With DFT (r2SCAN), we obtain for TiNa₂SbO₅F (Pc) (metal: Na) a reduction limit V_red (vs. Na) of 2.08 V, a first-step Na uptake capacity of 43 mAh/g, a Vox vs. Na of 3.55 V and a first-step Na extraction capacity of 57 mAh/g.

With DFT (r2SCAN), we obtain for NaBiSnS4 (P4122) (metal: Na) a reduction limit V_red (vs. Na) of 2.12 V, a first-step Na uptake capacity of 37 mAh/g, a Vox vs. Na of 2.45 V and a first-step Na extraction capacity of 56 mAh/g.

With DFT (r2SCAN), we obtain for Na₃BO₃ (sodium orthoborate) (P1̄) (metal: Na) a reduction limit V_red (vs. Na) of 0.00 V, a first-step Na uptake capacity of 0 mAh/g, a Vox vs. Na of 2.54 V and a first-step Na extraction capacity of 157 mAh/g.

With DFT (r2SCAN), we obtain for α-sodium aluminate (metal: Na) a reduction limit V_red (vs. Na) of 0.00 V, a first-step Na uptake capacity of 0 mAh/g, a Vox vs. Na of 2.99 V and a first-step Na extraction capacity of 327 mAh/g.